DFT results

With r2SCAN meta-GGA, we obtain for MoCoNi₂ in I4/mmm, tetragonal a unit-cell edge length a of 3.496 Å and a lattice parameter c of 7.491 Å.
Calculations on In-site Cd (CdIn) (site 2 of 3) in Ag₂In₅ in I4/mmm, tetragonal (on 1 of 25 sublattice sites) with r2SCAN meta-GGA yield a substitutional energy of 0.03 eV.
Calculations on a neutral Si vacancy (next to 4 Ge, 1 Mo, 1 Si and 4 W) in W3MoGe2Si6 in Pm (24-atom cell, from the pure elements) with r2SCAN meta-GGA yield an E_form of 2.22 eV.
With BEEF-vdW, we obtain for Cu3Au5 in Amm2 (remark: doubtful: it includes the strain energy of another functional's geometry) a ΔE_mix vs. P63/mmc Cu and P63/mmc Au of -9.301 meV atom⁻¹.
Calculations on the BaSnO₃(11-20) surface in R-3, rhombohedral (film thickness 11.4 Å) with DFT (PBEsol) yield a surface energy per unit area of 0.68 J m-2.
Calculations on YMn2Ga4 in I4/mmm with r2SCAN+rVV10 yield a D(E) averaged from about 0.2 eV below to about 0.2 eV above EF of 0.494 states/eV per atom, a spin polarisation near the Fermi level of -19.74 % and a largest local spin magnetic moment μ_spin of 3.506 Bohr magnetons.
With r2SCAN meta-GGA, we obtain for Ir substituting for Ta in TaTe4 in C2/c (1 in 6) (remark: doubtful) a substitutional energy of 2.65 eV.
With MACE-MPA-0 (machine-learned potential), we obtain for Ga₄SiGeSe₂ in I-4, tetragonal a Voigt–Reuss–Hill shear modulus of 20.03 GPa, a Young's modulus (Voigt–Reuss–Hill average) of 52.95 GPa, a maximum phonon frequency at Γ (simulation cell) of 313.7 cm^-1, a mixing energy relative to Ga₂GeSe and Ga₂SiSe in the I-42d structure of -1.593 meV atom⁻¹, a polycrystalline Poisson's ratio ν (Hill average) of 0.322 and a vL (polycrystal) of 4.058 km s⁻¹.
Calculations on P-site Sn (SnP) in wurtzite BP (on 1 of 18 sublattice sites) with r2SCAN meta-GGA yield a unit-cell edge length a of 3.209 Å, a lattice parameter c of 5.346 Å, a doped-site bond distance d_avg, averaged over the 4 nearest neighbours of 2.190 Å and a ΔV/V (per-atom volumes) of 2.424 %.
With mBEEF, we obtain for the (010) surface of In2AlN2P in Imm2 (7.5 Å film) a D(E) averaged from about 0.2 eV below to about 0.2 eV above EF of 0.292 states/eV per atom.
With HSE06 hybrid DFT, we obtain for LiAgAl2S4 in I-4 a B0 of 56 GPa.
Calculations on VZrCN in R-3m, rhombohedral with vdW-DF3-opt1 yield a D(E) averaged from about 0.2 eV below to about 0.2 eV above EF of 0.496 states/eV per atom.